Relaxed structures from a DFT study of the reaction (O)2Si(SiCl3)Cl* + H2O → (O)2Si(SiCl3)(OH)* + HCl (co-reactant's ligand exchange; following O-H* + Si2Cl6 → O-Si(SiCl3)Cl2* + HCl and then O-H* + O-Si(SiCl3)Cl2* → (O)2Si(SiCl3)Cl* + HCl; the grafted Si is bonded to two O of the surface; SiCl3 = trichlorosilyl) on amorphous SiO2 with 4.1 OH per nm²

They can include metastable forms, forms that only their symmetry keeps from distorting, and reference structures, such as a clean host or a free molecule. Many lattices were held, and may come from another functional. Learned potentials proposed many of the starting structures, and made any amorphous part.

A slab (3 Cl, 11 H, 61 O and 31 Si atoms), relaxed in r2SCAN+rVV10 with the first 34 atoms held:
106
Lattice="12.0481 0 0 -0.1842 12.0409 0 0 0 27.5" pbc="T T F"
H 6.495 8.504 6
H 1.397 2.37 6.221
H 5.891 4.253 6.189
H 11.44 11.547 6.236
O 0.269 11.59 6.618
O 0.771 2.226 6.933
O 8.161 3.645 7.092
H 10.634 4.226 7.212
Si 6.606 3.958 7.436
Si 6.571 8.685 7.449
Si 0.771 0.764 7.654
O 7.192 10.182 7.744
H 2.94 4.14 7.884
Si 9.444 3.98 8.027
O 5.941 2.668 8.148
O 7.549 7.546 8.092
O 5.076 8.57 8.086
O 2.237 0.405 8.21
O 6.488 5.182 8.481
O 9.145 0.083 8.704
O 11.695 0.874 8.784
O 9.067 5.368 8.81
O 3.884 10.753 8.875
O 9.703 2.679 8.951
Si 7.654 6.183 8.968
Si 7.948 10.878 9
Si 3.326 0.06 9.346
Si 10.2 1.178 9.301
Si 4.285 9.267 9.312
O 8.806 9.659 9.647
O 2.968 8.441 9.835
O 6.863 11.426 10.101
O 5.329 9.28 10.562
O 2.308 11.819 10.685
Si 3.041 4.285 9.312
O 3.058 5.883 9.42
O 4.466 1.164 9.654
Si 5.359 2.51 9.659
O 4.405 3.755 9.992
O 1.843 3.523 10.093
O 7.321 6.399 10.539
Si 2.848 7.003 10.531
O 6.517 2.592 10.79
O 10.353 1.111 10.896
O 1.368 6.726 11.145
Si 9.124 9.508 11.262
O 11.745 3.319 11.43
O 9.013 3.244 11.615
Si 1.314 3.274 11.605
O 4.102 7.026 11.574
O 8.992 7.968 11.687
Si 7.048 11.531 11.717
Si 10.434 2.46 11.794
O 10.53 10.101 11.752
Si 4.959 8.381 11.912
O 7.982 0.877 12.046
Si 7.628 2.454 11.951
Si 7.671 7.069 11.961
Si 1.972 0.234 12.142
O 8.018 10.32 12.12
O 1.893 1.871 12.208
O 0.311 11.715 12.384
O 1.769 4.54 12.541
O 6.39 7.93 12.503
Si 1.157 6.056 12.611
O 5.779 11.487 12.732
O 4.029 9.239 12.909
Si 11.354 10.647 13.035
O 11.699 5.938 13.208
O 8.025 6.049 13.163
O 10.616 2.019 13.309
O 2.691 11.537 13.27
O 7.189 2.856 13.459
O 1.874 7.183 13.547
O -0.001 9.321 13.673
Si 3.315 10.214 13.99
O 10.531 11.52 14.171
Si 1.052 8.31 14.41
Si 5.84 11.471 14.39
Si 10.351 1.037 14.54
Si 8.354 6.539 14.686
Si 7.413 2.007 14.841
Si 11.41 5.966 14.829
H 7.61 8.756 14.77
O 8.766 1.079 14.9
O 8.344 8.131 14.889
O 2.239 9.347 14.869
O 7.059 10.523 14.909
O 4.484 10.796 14.945
H 7.932 10.935 14.942
O 6.197 0.937 14.953
O 9.838 6.073 15.094
O 11.875 4.523 15.438
O 0.162 7.315 15.385
O 7.27 5.747 15.636
O 11.228 1.759 15.704
H 7.295 3.993 15.878
O 7.508 3.053 16.065
Cl 2.788 2.3 16.402
Si 11.452 3.244 16.405
H 7.106 6.15 16.495
H 9.249 3.316 16.969
O 10.125 3.639 17.238
Si 1.31 2.913 17.685
Cl 1.921 4.637 18.592
Cl 1.053 1.474 19.105

A slab (3 Cl, 11 H, 61 O and 31 Si atoms), relaxed in r2SCAN+rVV10 with the first 34 atoms held:
106
Lattice="12.0481 0 0 -0.1842 12.0409 0 0 0 27.5" pbc="T T F"
H 6.495 8.504 6
H 1.397 2.37 6.221
H 5.891 4.253 6.189
H 11.44 11.547 6.236
O 0.269 11.59 6.618
O 0.771 2.226 6.933
O 8.161 3.645 7.092
H 10.634 4.226 7.212
Si 6.606 3.958 7.436
Si 6.571 8.685 7.449
Si 0.771 0.764 7.654
O 7.192 10.182 7.744
H 2.94 4.14 7.884
Si 9.444 3.98 8.027
O 5.941 2.668 8.148
O 7.549 7.546 8.092
O 5.076 8.57 8.086
O 2.237 0.405 8.21
O 6.488 5.182 8.481
O 9.145 0.083 8.704
O 11.695 0.874 8.784
O 9.067 5.368 8.81
O 3.884 10.753 8.875
O 9.703 2.679 8.951
Si 7.654 6.183 8.968
Si 7.948 10.878 9
Si 3.326 0.06 9.346
Si 10.2 1.178 9.301
Si 4.285 9.267 9.312
O 8.806 9.659 9.647
O 2.968 8.441 9.835
O 6.863 11.426 10.101
O 5.329 9.28 10.562
O 2.308 11.819 10.685
Si 3.044 4.287 9.311
O 3.067 5.885 9.41
O 4.465 1.163 9.654
Si 5.359 2.509 9.658
O 4.405 3.754 9.994
O 1.844 3.531 10.094
O 7.33 6.399 10.54
Si 2.854 7.001 10.524
O 6.517 2.587 10.789
O 10.346 1.111 10.898
O 1.369 6.718 11.126
Si 9.125 9.506 11.261
O 11.741 3.316 11.422
O 9.006 3.239 11.626
Si 1.311 3.275 11.603
O 4.105 7.019 11.568
O 9.004 7.967 11.68
O 10.529 10.115 11.743
Si 7.045 11.524 11.716
Si 10.43 2.46 11.794
Si 4.967 8.372 11.91
Si 7.618 2.451 11.958
Si 7.688 7.06 11.968
Si 1.973 0.235 12.142
O 7.971 0.873 12.061
O 8.021 10.319 12.121
O 1.896 1.874 12.207
O 0.307 11.731 12.393
O 1.752 4.542 12.545
O 6.398 7.919 12.497
Si 1.145 6.061 12.592
O 5.772 11.464 12.723
O 4.027 9.226 12.903
Si 11.344 10.66 13.029
O 8.059 6.036 13.156
O 11.679 5.952 13.18
O 10.628 2.031 13.314
O 2.691 11.53 13.265
O 7.166 2.857 13.461
O 1.854 7.19 13.529
O -0.012 9.337 13.671
Si 3.314 10.203 13.982
O 10.51 11.532 14.165
Si 1.041 8.32 14.396
Si 5.834 11.447 14.38
Si 10.337 1.048 14.537
Si 8.33 6.512 14.71
Si 7.373 1.998 14.836
Si 11.4 5.983 14.797
O 8.376 8.115 14.832
H 7.606 8.703 14.831
O 6.169 0.922 14.923
O 8.759 1.122 14.908
O 2.23 9.346 14.861
O 7.05 10.51 14.913
O 4.48 10.779 14.942
H 7.944 10.87 14.868
O 9.835 6.034 15.123
O 11.895 4.541 15.412
O 0.144 7.325 15.366
O 11.218 1.761 15.715
H 7.118 4.893 15.728
O 7.272 5.852 15.723
O 7.345 3.05 16.064
Si 11.424 3.266 16.346
H 8.174 3.103 16.575
Cl 2.787 2.477 16.762
O 9.947 3.65 16.977
H 9.751 4.597 16.983
Si 1.137 3.018 17.835
Cl 1.497 4.802 18.759
Cl 0.767 1.598 19.246

A slab (3 Cl, 11 H, 61 O and 31 Si atoms), relaxed in r2SCAN+rVV10 with the first 34 atoms held:
106
Lattice="12.0481 0 0 -0.1842 12.0409 0 0 0 27.5" pbc="T T F"
H 6.495 8.504 6
H 1.397 2.37 6.221
H 5.891 4.253 6.189
H 11.44 11.547 6.236
O 0.269 11.59 6.618
O 0.771 2.226 6.933
O 8.161 3.645 7.092
H 10.634 4.226 7.212
Si 6.606 3.958 7.436
Si 6.571 8.685 7.449
Si 0.771 0.764 7.654
O 7.192 10.182 7.744
H 2.94 4.14 7.884
Si 9.444 3.98 8.027
O 5.941 2.668 8.148
O 7.549 7.546 8.092
O 5.076 8.57 8.086
O 2.237 0.405 8.21
O 6.488 5.182 8.481
O 9.145 0.083 8.704
O 11.695 0.874 8.784
O 9.067 5.368 8.81
O 3.884 10.753 8.875
O 9.703 2.679 8.951
Si 7.654 6.183 8.968
Si 7.948 10.878 9
Si 3.326 0.06 9.346
Si 10.2 1.178 9.301
Si 4.285 9.267 9.312
O 8.806 9.659 9.647
O 2.968 8.441 9.835
O 6.863 11.426 10.101
O 5.329 9.28 10.562
O 2.308 11.819 10.685
Si 3.04 4.285 9.312
O 3.058 5.883 9.419
O 4.466 1.164 9.654
Si 5.359 2.51 9.659
O 4.404 3.755 9.992
O 1.842 3.523 10.093
O 7.32 6.401 10.538
Si 2.848 7.003 10.53
O 6.516 2.593 10.793
O 10.352 1.111 10.895
O 1.368 6.726 11.143
Si 9.124 9.508 11.262
O 11.744 3.318 11.431
O 9.012 3.244 11.615
Si 1.313 3.274 11.605
O 4.102 7.025 11.573
O 8.991 7.968 11.688
O 10.531 10.1 11.749
Si 7.048 11.531 11.717
Si 10.432 2.459 11.794
Si 4.958 8.381 11.912
O 7.981 0.878 12.045
Si 7.627 2.455 11.953
Si 7.67 7.069 11.961
Si 1.972 0.234 12.142
O 8.019 10.32 12.12
O 1.894 1.871 12.207
O 0.311 11.715 12.383
O 1.767 4.54 12.541
O 6.389 7.93 12.503
Si 1.154 6.056 12.607
O 5.779 11.485 12.732
O 4.027 9.237 12.908
Si 11.355 10.646 13.032
O 11.694 5.941 13.2
O 8.022 6.047 13.161
O 10.614 2.017 13.309
O 2.69 11.536 13.27
O 7.191 2.855 13.462
O 1.873 7.179 13.546
O -0.001 9.32 13.669
Si 3.314 10.213 13.99
O 10.53 11.517 14.169
Si 1.05 8.307 14.407
Si 5.839 11.468 14.39
Si 10.35 1.033 14.539
Si 8.349 6.534 14.685
Si 7.414 2.004 14.843
Si 11.405 5.963 14.821
H 7.608 8.752 14.772
O 8.765 1.073 14.899
O 8.341 8.126 14.89
O 2.237 9.343 14.868
O 7.057 10.519 14.909
O 4.483 10.793 14.944
H 7.93 10.93 14.946
O 6.197 0.934 14.954
O 9.833 6.064 15.092
O 11.872 4.517 15.419
O 0.156 7.312 15.38
O 7.265 5.741 15.635
O 11.226 1.753 15.703
H 7.301 3.987 15.883
O 7.513 3.047 16.07
Cl 2.792 2.22 16.247
Si 11.481 3.236 16.396
H 7.094 6.143 16.492
H 9.302 3.307 17.023
O 10.182 3.629 17.275
Si 1.403 2.921 17.584
Cl 2.09 4.684 18.352
Cl 1.224 1.563 19.093

A slab (3 Cl, 11 H, 61 O and 31 Si atoms), relaxed in r2SCAN+rVV10 with the first 34 atoms held:
106
Lattice="12.0481 0 0 -0.1842 12.0409 0 0 0 27.5" pbc="T T F"
H 6.495 8.504 6
H 1.397 2.37 6.221
H 5.891 4.253 6.189
H 11.44 11.547 6.236
O 0.269 11.59 6.618
O 0.771 2.226 6.933
O 8.161 3.645 7.092
H 10.634 4.226 7.212
Si 6.606 3.958 7.436
Si 6.571 8.685 7.449
Si 0.771 0.764 7.654
O 7.192 10.182 7.744
H 2.94 4.14 7.884
Si 9.444 3.98 8.027
O 5.941 2.668 8.148
O 7.549 7.546 8.092
O 5.076 8.57 8.086
O 2.237 0.405 8.21
O 6.488 5.182 8.481
O 9.145 0.083 8.704
O 11.695 0.874 8.784
O 9.067 5.368 8.81
O 3.884 10.753 8.875
O 9.703 2.679 8.951
Si 7.654 6.183 8.968
Si 7.948 10.878 9
Si 3.326 0.06 9.346
Si 10.2 1.178 9.301
Si 4.285 9.267 9.312
O 8.806 9.659 9.647
O 2.968 8.441 9.835
O 6.863 11.426 10.101
O 5.329 9.28 10.562
O 2.308 11.819 10.685
Si 3.041 4.286 9.312
O 3.06 5.884 9.419
O 4.467 1.163 9.654
Si 5.359 2.51 9.659
O 4.404 3.755 9.993
O 1.842 3.526 10.093
O 7.321 6.401 10.539
Si 2.849 7.003 10.53
O 6.516 2.593 10.793
O 10.353 1.111 10.896
O 1.368 6.724 11.14
Si 9.123 9.509 11.263
O 11.743 3.319 11.429
O 9.012 3.244 11.616
Si 1.312 3.275 11.605
O 4.103 7.025 11.573
O 8.991 7.968 11.69
O 10.529 10.102 11.75
Si 7.047 11.531 11.717
Si 10.433 2.459 11.794
Si 4.958 8.382 11.912
O 7.982 0.877 12.045
Si 7.627 2.454 11.953
Si 7.67 7.069 11.962
Si 1.972 0.235 12.142
O 8.017 10.32 12.121
O 1.894 1.872 12.207
O 0.311 11.716 12.383
O 1.765 4.541 12.542
O 6.389 7.931 12.503
Si 1.154 6.058 12.607
O 5.778 11.487 12.732
O 4.027 9.24 12.907
Si 11.355 10.647 13.032
O 11.694 5.946 13.199
O 8.022 6.049 13.164
O 10.616 2.018 13.31
O 2.69 11.538 13.271
O 7.191 2.854 13.462
O 1.873 7.181 13.545
O -0.001 9.32 13.669
Si 3.314 10.214 13.989
O 10.532 11.518 14.171
Si 1.052 8.309 14.407
Si 5.839 11.47 14.39
Si 10.352 1.035 14.54
Si 8.348 6.535 14.688
Si 7.415 2.004 14.844
Si 11.406 5.968 14.82
H 7.6 8.752 14.776
O 8.766 1.073 14.898
O 8.332 8.125 14.9
O 2.238 9.346 14.868
O 7.057 10.519 14.908
O 4.483 10.795 14.944
H 7.931 10.928 14.942
O 6.198 0.935 14.955
O 9.835 6.071 15.093
O 11.873 4.521 15.418
O 0.158 7.315 15.381
O 7.268 5.735 15.637
O 11.227 1.756 15.704
H 7.304 3.987 15.886
O 7.519 3.046 16.07
Cl 2.795 2.229 16.26
Si 11.48 3.241 16.395
H 7.085 6.142 16.489
H 9.3 3.314 17.019
O 10.18 3.635 17.273
Si 1.4 2.933 17.588
Cl 2.089 4.699 18.353
Cl 1.218 1.589 19.108

A slab (3 Cl, 11 H, 61 O and 31 Si atoms), relaxed in r2SCAN+rVV10 with the first 34 atoms held:
106
Lattice="12.0481 0 0 -0.1842 12.0409 0 0 0 27.5" pbc="T T F"
H 6.495 8.504 6
H 1.397 2.37 6.221
H 5.891 4.253 6.189
H 11.44 11.547 6.236
O 0.269 11.59 6.618
O 0.771 2.226 6.933
O 8.161 3.645 7.092
H 10.634 4.226 7.212
Si 6.606 3.958 7.436
Si 6.571 8.685 7.449
Si 0.771 0.764 7.654
O 7.192 10.182 7.744
H 2.94 4.14 7.884
Si 9.444 3.98 8.027
O 5.941 2.668 8.148
O 7.549 7.546 8.092
O 5.076 8.57 8.086
O 2.237 0.405 8.21
O 6.488 5.182 8.481
O 9.145 0.083 8.704
O 11.695 0.874 8.784
O 9.067 5.368 8.81
O 3.884 10.753 8.875
O 9.703 2.679 8.951
Si 7.654 6.183 8.968
Si 7.948 10.878 9
Si 3.326 0.06 9.346
Si 10.2 1.178 9.301
Si 4.285 9.267 9.312
O 8.806 9.659 9.647
O 2.968 8.441 9.835
O 6.863 11.426 10.101
O 5.329 9.28 10.562
O 2.308 11.819 10.685
Si 3.041 4.285 9.313
O 3.057 5.883 9.421
O 4.466 1.164 9.654
Si 5.358 2.51 9.658
O 4.405 3.756 9.993
O 1.844 3.523 10.094
O 7.321 6.4 10.539
Si 2.847 7.003 10.532
O 6.518 2.591 10.788
O 10.353 1.111 10.896
O 1.367 6.725 11.146
Si 9.124 9.509 11.263
O 11.745 3.319 11.43
O 9.013 3.244 11.614
Si 1.314 3.276 11.606
O 4.101 7.026 11.573
O 8.993 7.968 11.688
Si 7.048 11.531 11.716
Si 10.434 2.46 11.794
O 10.528 10.104 11.756
Si 7.628 2.454 11.949
Si 4.958 8.381 11.912
O 7.982 0.877 12.047
Si 7.671 7.07 11.961
Si 1.972 0.234 12.142
O 8.016 10.319 12.12
O 1.895 1.872 12.209
O 0.31 11.718 12.387
O 1.768 4.541 12.543
O 6.389 7.931 12.502
Si 1.156 6.058 12.613
O 5.778 11.485 12.73
O 4.028 9.239 12.908
Si 11.352 10.653 13.039
O 11.7 5.937 13.214
O 8.023 6.051 13.163
O 10.615 2.023 13.311
O 2.69 11.537 13.269
O 7.187 2.858 13.455
O 1.871 7.187 13.547
O -0.003 9.327 13.678
Si 3.315 10.215 13.989
O 10.53 11.528 14.175
Si 1.051 8.314 14.412
Si 5.84 11.469 14.388
Si 10.352 1.046 14.546
Si 8.351 6.543 14.685
Si 7.407 2.01 14.838
Si 11.408 5.971 14.835
H 7.602 8.758 14.77
O 6.196 0.936 14.949
O 8.766 1.093 14.907
O 8.338 8.135 14.887
O 2.239 9.349 14.87
O 7.058 10.522 14.91
O 4.485 10.795 14.943
H 7.934 10.928 14.937
O 9.836 6.083 15.095
O 0.162 7.32 15.388
O 11.866 4.529 15.452
O 7.266 5.75 15.635
O 11.229 1.769 15.709
H 7.271 4 15.866
O 7.482 3.06 16.061
Si 11.409 3.259 16.416
H 7.121 6.141 16.502
Cl 2.821 2.562 16.688
H 9.177 3.326 16.91
O 10.05 3.652 17.194
Si 1.179 2.999 17.832
Cl 1.545 4.728 18.855
Cl 0.904 1.483 19.167
